- rhombohedral KLi₂Cu₂As₂ (space group R-3m): r²SCAN spectral position of the reflectivity minimum 700 nm, reflectance at the dip 9 %
- monoclinic Y₄NiTe₂Se (space group P2/m): r2SCAN+rVV10 spectral position of the reflectivity minimum 690 nm, reflectance at the dip 26 %
- tetragonal AcOsAl₄Si₂ (space group P4/mmm): r²SCAN spectral position of the reflectivity minimum 500 nm, reflectance at the dip 48 %
- cubic Fe₂MnGe (space group F-43m): r²SCAN spectral position of the reflectivity minimum 480 nm, reflectance at the dip 42 %
- orthorhombic PrNiO₃: r2SCAN+U spectral position of the reflectivity minimum 480 nm, reflectance at the dip 11 %
- tetragonal YSc₃Pt₄ (space group P4/mmm): r²SCAN spectral position of the reflectivity minimum 420 nm, reflectance at the dip 17 %
- cubic HfNi₄Pd (space group F-43m): r²SCAN spectral position of the reflectivity minimum 410 nm, reflectance at the dip 43 %
- orthorhombic Ba₃Pd₂Sb₃ (space group Cmcm): r2SCAN+rVV10 spectral position of the reflectivity minimum 690 nm, reflectance at the dip 29 %
- tetragonal Ba₂Zn₃GaAl₄ (space group P-4m2): r²SCAN spectral position of the reflectivity minimum 530 nm, reflectance at the dip 53 %
- monoclinic HfNb (space group P2₁/m): r²SCAN spectral position of the reflectivity minimum 440 nm, reflectance at the dip 47 %
- tetragonal Sc₄Ru₃Si (space group P4/mmm): r²SCAN spectral position of the reflectivity minimum 460 nm, reflectance at the dip 44 %
- ZrB12 (space group Fm-3m): r²SCAN spectral position of the reflectivity minimum 590 nm, reflectance at the dip 18 %
- Ca2Pd4CuAs3 (space group P-4m2): r²SCAN spectral position of the reflectivity minimum 670 nm, reflectance at the dip 49 %
- rhombohedral La₂Mg₁₅Zn₂ (space group R-3m): r²SCAN spectral position of the reflectivity minimum 470 nm, reflectance at the dip 67 %
- orthorhombic Mg₆In₅Bi (space group Cmmm): r²SCAN spectral position of the reflectivity minimum 730 nm, reflectance at the dip 74 %
- monoclinic Sc₆SiS₅ (space group C2/m): r²SCAN spectral position of the reflectivity minimum 660 nm, reflectance at the dip 17 %
- tetragonal ZrTi₂AgC (space group P4/mmm): r²SCAN spectral position of the reflectivity minimum 740 nm, reflectance at the dip 47 %
- monoclinic LaHgGe (space group C2/m): r²SCAN spectral position of the reflectivity minimum 520 nm, reflectance at the dip 43 %
- cubic Ni₂VAl (space group Fm-3m): r²SCAN spectral position of the reflectivity minimum 700 nm, reflectance at the dip 40 %
- tetragonal La₂ZnGa₃Al₄ (space group P-4m2): r²SCAN spectral position of the reflectivity minimum 480 nm, reflectance at the dip 57 %
- orthorhombic Y₃Mg₂RhIr₂Zn (space group Amm2): r²SCAN spectral position of the reflectivity minimum 400 nm, reflectance at the dip 54 %
- NdB6 (space group Pm-3m): r²SCAN spectral position of the reflectivity minimum 600 nm, reflectance at the dip 4 %
- tetragonal Sc₅Cu₄Ag (space group P4/mmm): r²SCAN spectral position of the reflectivity minimum 470 nm, reflectance at the dip 29 %
- tetragonal YZr₈ (space group I4/mmm): r²SCAN spectral position of the reflectivity minimum 460 nm, reflectance at the dip 52 %
- orthorhombic Hf₂ZrCu₄Si₄ (space group Immm): r²SCAN spectral position of the reflectivity minimum 720 nm, reflectance at the dip 46 %
- tetragonal TaAu₃Zn₂ (space group P4/mmm): r²SCAN spectral position of the reflectivity minimum 440 nm, reflectance at the dip 46 %
- orthorhombic LaYPdPt (space group Amm2): r²SCAN spectral position of the reflectivity minimum 720 nm, reflectance at the dip 43 %
- CaCu2Zn4 (space group I4/mmm): r²SCAN spectral position of the reflectivity minimum 610 nm, reflectance at the dip 51 %
- monoclinic Sc₆GeS₅ (space group C2/m): r²SCAN spectral position of the reflectivity minimum 670 nm, reflectance at the dip 17 %
- hexagonal SrPtSb (space group P6₃/mmc): r2SCAN+rVV10 spectral position of the reflectivity minimum 490 nm, reflectance at the dip 32 %
- orthorhombic BaAg₃Ga (space group Fmm2): r²SCAN spectral position of the reflectivity minimum 560 nm, reflectance at the dip 61 %
- rhombohedral Sc₄Pt₃Cu (space group R-3m): r²SCAN spectral position of the reflectivity minimum 430 nm, reflectance at the dip 18 %